H2ILa [P-3m1], shear strain of +5.4% between the [11-20] and [0001] directions / r²SCAN+rVV10+SOC / E_strained − E_unstrained 1.551 meV atom⁻¹ / shear stress τ 0.415 GPa
AgC2K [P4/mmm], (110) plane strained biaxially by -2.25% / PET-OMat-S (machine-learned potential) / E_strained − E_unstrained 13.27 meV atom⁻¹ / half-trace of the in-plane stress tensor (compression negative) -4.006 GPa
CdHgSe2 [Cm], +1.5% biaxial strain in the (001) plane / Stillinger-Weber (force field) / E_strained − E_unstrained 3.387 meV atom⁻¹ / half-trace of the in-plane stress tensor (compression negative) 1.278 GPa
MoSi2-type AlAu2, (001) plane strained biaxially by +0.5% / MACE-MPA-0 (machine-learned potential) / E_strained − E_unstrained 0.209 meV atom⁻¹ / half-trace of the in-plane stress tensor (compression negative) 0.407 GPa
AlB3N4 [Cm], +1.6% [100] uniaxial strain / r²SCAN+rVV10 / E_strained − E_unstrained 1.179 meV atom⁻¹ / uniaxial stress (tension positive) 3.200 GPa
AuCuI4RbTl [C2], +1% [100] uniaxial strain / r²SCAN / E_strained − E_unstrained 0.240 meV atom⁻¹ / uniaxial stress (tension positive) 0.192 GPa
AgInTe2 [I-42d], +1.5% [110] uniaxial strain / r²SCAN / E_strained − E_unstrained 0.924 meV atom⁻¹ / uniaxial stress (tension positive) 0.578 GPa
stannite Ag2S4SnZn, (110) plane strained biaxially by -1% / PET-OMAD-S (machine-learned potential) / E_strained − E_unstrained 1.359 meV atom⁻¹ / half-trace of the in-plane stress tensor (compression negative) -0.989 GPa
Li3S4Sb [P-43m], (001) plane strained biaxially by -0.5% / r²SCAN / E_strained − E_unstrained 0.139 meV atom⁻¹ / half-trace of the in-plane stress tensor (compression negative) -0.208 GPa
CdMg3ZnS2Te3 [Cm], -0.8% biaxial strain in the (001) plane / GGA-PBEsol / E_strained − E_unstrained 0.637 meV atom⁻¹ / half-trace of the in-plane stress tensor (compression negative) -0.460 GPa
B19 MoRh, +2.4% [010] uniaxial strain / HISS (remark: doubtful) / E_strained − E_unstrained 12.71 meV atom⁻¹
moganite (O2Si), (010)-plane biaxial strain: +1.5%, cell clamped out of plane / GGA-PBEsol / E_strained − E_unstrained 1.351 meV atom⁻¹ / half-trace of the in-plane stress tensor (compression negative) 1.120 GPa
Al5AsP4 [I-4m2], -2.4% [100] uniaxial strain / MS-B86bl / E_strained − E_unstrained 5.167 meV atom⁻¹ / uniaxial stress (tension positive) -3.240 GPa
CsZn2BO3Cl2 [R32], -1.5% biaxial strain in the (0001) plane, other dimensions held / GGA-PBEsol / E_strained − E_unstrained 4.145 meV atom⁻¹ / half-trace of the in-plane stress tensor (compression negative) -1.998 GPa
CuFSrTe [P4/nmm], +2.4% [100] uniaxial strain, lateral dimensions fixed / rev-vdW-DF2 / E_strained − E_unstrained 3.609 meV atom⁻¹ / uniaxial stress (tension positive) 2.334 GPa
As4Ge2HgMg [I-4], +2.4% [001] uniaxial strain / vdW-DF2 / E_strained − E_unstrained 0.590 meV atom⁻¹ / uniaxial stress (tension positive) 0.795 GPa
alpha-HgS, (11-20) plane strained biaxially by -0.8% / r²SCAN+D4+SOC / E_strained − E_unstrained 0.466 meV atom⁻¹ / half-trace of the in-plane stress tensor (compression negative) -0.389 GPa
Mg2N2Zn [I4/mmm], (100) plane strained biaxially by -1.2% / DFT-LDA / E_strained − E_unstrained 3.900 meV atom⁻¹ / half-trace of the in-plane stress tensor (compression negative) -4.575 GPa
delafossite AgInO2 [R-3m], (11-20) plane strained biaxially by +1.6% / PET-OMAD-S (machine-learned potential) / E_strained − E_unstrained 5.660 meV atom⁻¹ / half-trace of the in-plane stress tensor (compression negative) 3.810 GPa
Mg2S4TeZn3 [R3m], (0001) plane strained biaxially by -1.5% / GGA-PBEsol / E_strained − E_unstrained 3.743 meV atom⁻¹ / half-trace of the in-plane stress tensor (compression negative) -1.825 GPa
MgHgBeS3 [Imm2], -4.5% biaxial strain in the (001) plane, other dimensions held / PET-OMAD-S (machine-learned potential) / E_strained − E_unstrained 39.02 meV atom⁻¹ / half-trace of the in-plane stress tensor (compression negative) -7.538 GPa
Cd2S2Se3Zn3 [Imm2], (001) plane strained biaxially by +1.5% / DFT-LDA / E_strained − E_unstrained 2.184 meV atom⁻¹ / half-trace of the in-plane stress tensor (compression negative) 1.017 GPa
BClSe [Amm2], +2% [010] uniaxial strain / r²SCAN+D3(BJ) / E_strained − E_unstrained 0.420 meV atom⁻¹ / uniaxial stress (tension positive) 0.266 GPa
scheelite-type BaMoO4, (001) plane strained biaxially by +0.75% / PET-OMat-S (machine-learned potential) / E_strained − E_unstrained 0.552 meV atom⁻¹ / half-trace of the in-plane stress tensor (compression negative) 0.671 GPa